DFT results

Within rev-vdW-DF2, the (010) face of CsPdBr3 [C2/m] (d_slab = 10.7 Å) is found to have an IP of 6.2 eV.
Within HSE06 hybrid DFT, the (110) surface of CuAsO4 [I41md] (6.7 Å film) is found to have an IP of 8.9 eV.
Within HSE06 hybrid DFT, the (100) face of Cu3InSe4 [I-42m] (d_slab = 5.6 Å) is found to have an IP of 5.4 eV.
Within HISS+SOC, an atomically thin sheet of Sn2PtSe6 [C2/m] (1L) (remark: doubtful: this k-mesh is coarse for a metal) is found to have an IP of 6.5 eV.